First-principles data

[rev-vdW-DF2] the reaction CHCHCHCC* → C2H2* + CHCC* on Hf/N-terminated HfN(100) (remark: this method missed its lab check): activation energy from the adsorbed reactant = 1.20 eV
[rev-vdW-DF2] surface reaction SiHCl3(ads) → SiHCl2(ads) + Cl(ads) on Co/Si-terminated CoSi(100) initially covered with PF3 at 4.3 per nm², supercell area of 1.17 nm² (remark: this method missed its lab check on clean surfaces' barriers; an adsorbed state may be short-lived; the saddle has no imaginary mode on a rigid slab; an earlier saddle may be higher): activation energy from the adsorbed reactant = 1.35 eV
[rev-vdW-DF2] reaction Al(C2H5)2(dmap)* → Al(C2H5)2* + dmap* on Al/Cu-terminated θ-CuAl2(101), dmap: 1-dimethylamino-2-propoxide (remark: this method missed its lab check): activation energy from the adsorbed reactant = 0.69 eV, Ea,app (from the gas-phase reactant) = -0.91 eV
[r²SCAN+rVV10//rev-vdW-DF2] CH2CH(O)CCH(ads) → CHCCH(CH)O(ads) + H(ads) on the Ir(100) surface (remark: the same calculation in rev-vdW-DF2 missed its lab check): activation energy from the adsorbed reactant = 0.45 eV
[optB88-vdW//rev-vdW-DF2] scission of a ring bond in cyclo[C(CHC)CH(O)CHCCH]*, yielding CHCCHCH(O)CCHC*, on Rh(100) (remark: the same calculation in rev-vdW-DF2 missed its lab check): activation energy from the adsorbed reactant = 0.78 eV
[rev-vdW-DF2] the reaction SiHCl3* → SiHCl2* + Cl* on Si-terminated NbSi2(10-12) precovered with 16.9 Nb per nm², 1.53 nm² cell (remark: this method missed its lab check on clean surfaces' barriers; the surface itself rearranges; the layer rearranges into a lower form than its reference; an adsorbed state may be short-lived; it may split as it lands; counts from the reactant's rearranged layer; the layer is metastable; the path may rise further; only an estimate, as no saddle converged; a reactant or product has no intact minimum): activation energy from the adsorbed reactant = 0.23 eV
[rev-vdW-DF2] the reaction Ni(dmap)2* → Ni(CH3N(CH3)CH2C(CH3)O)(dmap)* + H* on Ni/Si-terminated NiSi(010) (axes b < a < c), dmap: 1-dimethylamino-2-propoxide (remark: this method missed its lab check; a much lower path may exist): activation energy from the adsorbed reactant = 1.45 eV, Ea,app (from the gas-phase reactant) = -2.22 eV
[RPBE//rev-vdW-DF2] the reaction CH3CH2OH* → CH2CH2OH* + H* on Ru(0001) precovered with 1.3 cod per nm², 1.59 nm² cell, cod: 1,5-cyclooctadiene (remark: the reactant is unbound in this method, so this means little): activation energy from the adsorbed reactant = 0.94 eV
[RPBE//rev-vdW-DF2] (CH3)3CNH2* → (CH3)3CNH* + H* on Mo(110) precovered with 10.7 NH/nm², supercell area of 1.12 nm² (remark: the reactant is unbound in this method, so this means little): activation energy from the adsorbed reactant = 1.35 eV
[r²SCAN+rVV10//rev-vdW-DF2] reaction Al(N(CH3)2)2F* → Al(N(CH3)2)2* + F* on Al-terminated D023-ZrAl3(110) (remark: the same calculation in rev-vdW-DF2 missed its lab check): activation energy from the adsorbed reactant = 0.67 eV, Ea,app (from the gas-phase reactant) = -2.67 eV
[rev-vdW-DF2] the reaction iPr-amd* → CH3CH(CH3)NC(CH3)NC(CH3)CH3* + H* on Al-terminated Ni2Al3(10-11), iPr-amd: N,N'-diisopropylacetamidinate (remark: this method missed its lab check): activation energy from the adsorbed reactant = 1.07 eV
[rev-vdW-DF2] elementary step WOF4* → WOF3* + F* on the Si termination of tetragonal WSi2(112) at 6.4 nm⁻² Cl precoverage, supercell area of 1.24 nm² (remark: this method missed its lab check on clean surfaces' barriers; the surface itself rearranges; the layer has a lower arrangement that the search missed; may include a further rebuilding of the surface): activation energy from the adsorbed reactant = 0.73 eV
[RPBE//rev-vdW-DF2] RuO(OH)* dissociation to RuO2* + H* on the RuAl(110) surface exposing both Al and Ru: activation energy from the adsorbed reactant = 0.93 eV
[optB88-vdW//rev-vdW-DF2] SiFI* → SiF* + I* elementary reaction on Si-terminated ZrSi2 ((021) facet, axes c < a < b) (remark: the same calculation in rev-vdW-DF2 missed its lab check): activation energy from the adsorbed reactant = 0.24 eV
[rev-vdW-DF2] surface reaction Rh(CH2CHCH2)(CO)2(ads) → Rh(CH2CHCH)(CO)2(ads) + H(ads) on Al/Rh-terminated RhAl(110) initially covered with CH3 at 5.9 per nm², supercell area of 1.01 nm² (remark: this method missed its lab check on clean surfaces' barriers; the barrier may be too high, as the path starts above the reactants' lowest state; the layer rearranges into a higher form than its reference, and a lower one may exist): activation energy from the adsorbed reactant = 1.82 eV, Ea,app (from the gas-phase reactant) = -0.35 eV, coverage-induced shift of the transition-state energy from its clean-surface value, both relative to the gas phase = 1.52 eV
[r²SCAN+rVV10//rev-vdW-DF2] elementary step Si3H8* → SiH3SiH2SiH2* + H* on tetragonal MoSi2(112) (Si termination) with PF3 pre-adsorbed at 4.0 per nm², supercell area of 1.24 nm² (remark: the same calculation in rev-vdW-DF2 missed its lab check on clean surfaces' barriers; the surface itself rearranges; the layer rearranges into a lower form than its reference; an adsorbed state may be short-lived; the layer has a lower arrangement that the search missed; counts from the reactant's rearranged layer; the top may be too high, as its layer is in a higher form than the reactant's; the search may have missed a lower arrangement of the layer): activation energy from the adsorbed reactant = 0.38 eV
[rev-vdW-DF2] the reaction NiCp(NO)* → Ni(cyclo[CCHCHCHCH])(NO)* + H* on Ni-terminated δ-Ni2Si(100) (axes b < a < c) precovered with 15.3 Si per nm², 1.05 nm² cell (remark: this method missed its lab check on clean surfaces' barriers; a lower path, on which other bonds change too, may exist): activation energy from the adsorbed reactant = 2.34 eV, Ea,app (from the gas-phase reactant) = -0.22 eV
[rev-vdW-DF2] Al(CH3)Cl2(ads) → Al(CH3)Cl(ads) + Cl(ads) on Al-terminated NiAl(100) (remark: this method missed its lab check): activation energy from the adsorbed reactant = 0.24 eV, Ea,app (from the gas-phase reactant) = -2.33 eV
[r²SCAN+rVV10//rev-vdW-DF2] MoO2* → MoO* + O* step on Mo3Si(110) with Si termination and 11.8 O per nm² preadsorbed, supercell area of 1.35 nm² (remark: the same calculation in rev-vdW-DF2 missed its lab check on clean surfaces' barriers; the surface itself rearranges; the layer rearranges into a higher form than its reference, and a lower one may exist; the layer has a lower arrangement that the search missed): activation energy from the adsorbed reactant = 1.36 eV
[rev-vdW-DF2] CH3CH2CH2C* dissociation to CH3CH2CHC* + H* on the CoSi2(110) surface exposing both Co and Si (remark: this method missed its lab check): activation energy from the adsorbed reactant = 0.84 eV
[r²SCAN+rVV10//rev-vdW-DF2] the reaction Al(C2H5)2Cl* → Al(C2H5)2* + Cl* on Al/Cu-terminated η2-CuAl(001) (axes b < c < a) (remark: the same calculation in rev-vdW-DF2 missed its lab check): activation energy from the adsorbed reactant = 0.77 eV, Ea,app (from the gas-phase reactant) = -1.24 eV
[RPBE//rev-vdW-DF2] reaction NiCp(NO)* → Ni(cyclo[CCHCHCHCH])(NO)* + H* on Si-terminated NiSi2(111) precovered with 2.6 N(CH3)2 per nm², supercell area of 1.15 nm² (remark: the barrier may be too low, as DFT didn't follow the whole path; the reactant is unbound in this method, so this means little): activation energy from the adsorbed reactant = 1.83 eV
[RPBE//rev-vdW-DF2] Ta(CH3)2(NH2)Cl2(ads) → Ta(CH3)2(NH)Cl2(ads) + H(ads) on ε-TaN(10-11) (N termination) (remark: a bond is so stretched that an adsorbate may be little more than its pieces; the barrier may be far too high, as the path may not begin at the reactant's lowest pose): activation energy from the adsorbed reactant = 1.18 eV
[RPBE//rev-vdW-DF2] the reaction SiH2I* → SiH2* + I* on Sc/Si-terminated ScSi(010) (axes c < a < b) (remark: a bond is so stretched that an adsorbate may be little more than its pieces): activation energy from the adsorbed reactant = 0.12 eV